{"formula": "β-silicon nitride", "case": "P_Si center, charge state -3, off-site P (interstitial–vacancy-like), free-carrier scattering neglected, defect concentration 1×10²⁰ cm⁻³, directionally averaged", "xc": "r2SCAN + T-matrix and Boltzmann transport", "remark": "this method missed its lab check on dopants that give free carriers; the defect's scattering is probably a little low; may not be converged in the phonon mesh; this method makes the pure crystal's conductivity far too high", "lattice thermal conductivity κL at 200 K [W/(m·K)]": 126, "lattice thermal conductivity κL at 400 K [W/(m·K)]": 65.4, "lattice thermal conductivity κL at 600 K [W/(m·K)]": 46.9}
{"formula": "zinc-blende ZnSe", "sg": "F-43m", "case": "P on Zn's site, charge +1, no free-carrier scattering, 1e20 defects/cm³", "xc": "HSE06 (partly with r2SCAN force constants) + T-matrix and Boltzmann transport", "remark": "the same calculation in r2SCAN missed its lab check on dopants that give free carriers; the defect's scattering is probably a little low; from a small supercell, whose images affect the defect strongly; rough, as an atom is too loosely held to be harmonic", "lattice thermal conductivity κL at 200 K [W/(m·K)]": 8.95, "lattice thermal conductivity κL at 400 K [W/(m·K)]": 5.79, "lattice thermal conductivity κL at 600 K [W/(m·K)]": 4.16}
{"formula": "magnesium oxide (MgO)", "case": "As_Mg center, charge state q = 0, spin S = 1/2, defect density 1×10²⁰ cm⁻³", "xc": "r2SCAN + T-matrix and Boltzmann transport", "remark": "this method missed its lab check; leaves out scattering by the defect's spin or reorientation", "lattice thermal conductivity κL at 200 K [W/(m·K)]": 48.7, "lattice thermal conductivity κL at 400 K [W/(m·K)]": 28.0, "lattice thermal conductivity κL at 600 K [W/(m·K)]": 19.1}
{"formula": "indium nitride (InN)", "case": "Ta_In center, charge state +2, free-carrier scattering neglected, defect concentration 1 × 10²⁰ cm⁻³, directionally averaged", "xc": "r2SCAN + T-matrix and Boltzmann transport", "remark": "this method missed its lab check on dopants that give free carriers; the defect's scattering is probably a little low", "lattice thermal conductivity κL at 200 K [W/(m·K)]": 103, "lattice thermal conductivity κL at 400 K [W/(m·K)]": 53.8, "lattice thermal conductivity κL at 600 K [W/(m·K)]": 36.4}